We ran PBEsol, for the best-conducting or the mean polarisation on hexagonal Ti$_3$SiN$_2$ (P6$_3$/mmc) (wavelength: 633, thickness: 10) (remark: above a zero of ε1 at 0.37 eV that is too damped to count) and found that its energy of the lowest-lying plasmon mode for the most conducting or the mean polarization is 15.68 eV.
We ran r2SCAN, for the best-conducting or the mean polarisation on Y5Se4S (I4/mmm) and found that its energy of the lowest-lying plasmon mode for the most conducting or the mean polarization is 2.79 eV.
We ran r2SCAN+rVV10, for the best-conducting or the mean polarisation on orthorhombic In$_3$Pd$_2$Dy$_3$ (Cmcm) (remark: above a zero of ε1 at 2.84 eV that is too damped to count) and found that its energy of the lowest-lying plasmon mode for the most conducting or the mean polarization is 12.48 eV.
We ran r2SCAN, for the best-conducting or the mean polarisation on TiTa5C5 (C2/m) (remark: above a zero of ε1 at 1.68 eV that is too damped to count) and found that its energy of the lowest-lying plasmon mode for the most conducting or the mean polarization is 23.79 eV.
When Fe5Al4Si (P4/mmm) is calculated with r2SCAN, for the best-conducting or the mean polarisation (remark: above a zero of ε1 at 1.46 eV that is too damped to count), the energy of the lowest-lying plasmon mode for the most conducting or the mean polarization is 19.68 eV.
When monoclinic Sc$_6$BiSe$_5$ (C2/m) is calculated with r2SCAN, for the best-conducting or the mean polarisation (remark: above a zero of ε1 at 1.84 eV that is too damped to count), the energy of the lowest-lying plasmon mode for the most conducting or the mean polarization is 18.19 eV.
When cubic Ta$_3$InN$_4$ (Pm$\bar{3}$m) is calculated with r2SCAN, for the best-conducting or the mean polarisation (remark: above a zero of ε1 at 3.54 eV that is too damped to count), the energy of the lowest-lying plasmon mode for the most conducting or the mean polarization is 15.59 eV.
We ran PBEsol, for the best-conducting or the mean polarisation on monoclinic Sc$_4$Se$_3$S$_2$ (C2/m) (wavelength: 555, thickness: 200) and found that its energy of the lowest-lying plasmon mode for the most conducting or the mean polarization is 1.45 eV.
We ran r2SCAN, for the best-conducting or the mean polarisation on tetragonal Al$_4$Ga$_4$Mn$_4$Y (I4/mmm) (remark: above a zero of ε1 at 1.83 eV that is too damped to count) and found that its energy of the lowest-lying plasmon mode for the most conducting or the mean polarization is 16.08 eV.
When orthorhombic Al$_2$Cu$_3$La (Cmmm) is calculated with r2SCAN, for the best-conducting or the mean polarisation (remark: above a zero of ε1 at 1.67 eV that is too damped to count), the energy of the lowest-lying plasmon mode for the most conducting or the mean polarization is 13.94 eV.
We ran r2SCAN, for the best-conducting or the mean polarisation on tetragonal Ta$_4$GeB (P4/mcc) (remark: above a zero of ε1 at 0.94 eV that is too damped to count) and found that its energy of the lowest-lying plasmon mode for the most conducting or the mean polarization is 21.90 eV.
We ran r2SCAN, for the best-conducting or the mean polarisation on tetragonal Pd$_8$BaAs$_4$ (I4/m) (remark: above a zero of ε1 at 2.85 eV that is too damped to count) and found that its energy of the lowest-lying plasmon mode for the most conducting or the mean polarization is 20.80 eV.
When fluorite-type CoSi$_2$ (Fm$\bar{3}$m) (wavelength: 633, thickness: 10) is calculated with PBEsol, for the best-conducting or the mean polarisation (remark: above a zero of ε1 at 1.78 eV that is too damped to count), the energy of the lowest-lying plasmon mode for the most conducting or the mean polarization is 20.19 eV.
We ran r2SCAN, for the best-conducting or the mean polarisation on orthorhombic Fe$_3$ZrGe$_2$ (Pmmn) (wavelength: 633, thickness: 10) (remark: above a zero of ε1 at 1.32 eV that is too damped to count) and found that its energy of the lowest-lying plasmon mode for the most conducting or the mean polarization is 18.43 eV.
We ran r2SCAN, for the best-conducting or the mean polarisation on Sb3Se4 (R-3m) (remark: above a zero of ε1 at 1.03 eV that is too damped to count) and found that its energy of the lowest-lying plasmon mode for the most conducting or the mean polarization is 7.39 eV.
When tetragonal La$_2$SbO (P4/nmm) is calculated with r2SCAN, for the best-conducting or the mean polarisation (remark: above a zero of ε1 at 1.24 eV that is too damped to count), the energy of the lowest-lying plasmon mode for the most conducting or the mean polarization is 11.53 eV.
When cubic Bi$_5$Se$_8$ (F$\bar{4}$3m) is calculated with r2SCAN, for the best-conducting or the mean polarisation (remark: above a zero of ε1 at 0.12 eV that is too damped to count), the energy of the lowest-lying plasmon mode for the most conducting or the mean polarization is 7.88 eV.
We ran r2SCAN, for the best-conducting or the mean polarisation on rhombohedral Ga$_4$Co (R$\bar{3}$m) and found that its energy of the lowest-lying plasmon mode for the most conducting or the mean polarization is 14.55 eV.
When MgSc2S3 (P-3m1) is calculated with r2SCAN, for the best-conducting or the mean polarisation, the energy of the lowest-lying plasmon mode for the most conducting or the mean polarization is 2.47 eV.
We ran r2SCAN+rVV10, for the best-conducting or the mean polarisation on hexagonal Bi$_5$MnNd$_3$ (P6$_3$/mcm) (remark: above a zero of ε1 at 2.16 eV that is too damped to count) and found that its energy of the lowest-lying plasmon mode for the most conducting or the mean polarization is 14.47 eV.
We ran PBEsol, for the best-conducting or the mean polarisation on alpha-Pt$_2$Si (wavelength: 633, thickness: 10) (remark: above a zero of ε1 at 3.43 eV that is too damped to count) and found that its energy of the lowest-lying plasmon mode for the most conducting or the mean polarization is 21.50 eV.
When Ni3In (P63/mmc) is calculated with r2SCAN, for the best-conducting or the mean polarisation (remark: above a zero of ε1 at 3.34 eV that is too damped to count), the energy of the lowest-lying plasmon mode for the most conducting or the mean polarization is 13.23 eV.
When Ti6Ga2C (P-3m1) is calculated with r2SCAN, for the best-conducting or the mean polarisation (remark: above a zero of ε1 at 0.54 eV that is too damped to count), the energy of the lowest-lying plasmon mode for the most conducting or the mean polarization is 17.49 eV.
We ran r2SCAN+rVV10, for the best-conducting or the mean polarisation on Sb3AsTe2 (C2/c) and found that its energy of the lowest-lying plasmon mode for the most conducting or the mean polarization is 5.54 eV.